Calculated properties

ordered Sc0.5Al0.5YN2 [R-3m]; PBEsol on HSE06 bands + spin-orbit coupling; isotropically averaged electron mobility μ_e at 300 K: 518.9 cm2/V·s; μ_e,ab (300 K): 531.2 cm2/V·s; electron mobility along the c axis at 300 K: 494.3 cm2/V·s; hole mobility at 300 K averaged over x, y and z: 286.2 cm2/V·s; μ_h in the basal plane at 300 K: 207.0 cm2/V·s; out-of-plane (c-axis) hole mobility at 300 K: 444.5 cm2/V·s
La2NiGa [R3m]; MACE-MPA-0 (machine-learned potential) (remark: doubtful: it relaxed to a cell whose proportions differ from the given one's by over 8%; without LO-TO splitting); ω_max(Γ): 162 1/cm
Y2SiC2N6 [C2/m]; GGA-PBEsol; conduction-band effective mass: 1.01 m_0
AlGa2PO7 [Cm]; LDA; volume per atom: 11 Å³ per atom
PbHg4Se2Te3 [R3m]; GGA-PBEsol (remark: without LO-TO splitting); ω_max(Γ): 155 1/cm
chalcopyrite-type LiPN2; PET-OMAD-S (machine-learned potential); elastic stiffness constant C44: 147.8 GPa; ν (Hill average): 0.203; longitudinal wave speed c_L in a polycrystal: 9.517 km/s; aggregate shear-wave velocity V_S: 5.809 km/s; elastic-constant Debye temperature T_D: 906.8 K
NaIrTe2 [P63/mmc], +1.5% biaxial strain in the (0001) plane, other dimensions held; PBE0 (remark: without LO-TO splitting); ω_max(Γ): 183 1/cm
MgCdZn4Se2Te4 [C222], +1.2% shear deformation between [100] and [010]; GGA-PBEsol; theoretical direct gap E_g,dir: 1.072 eV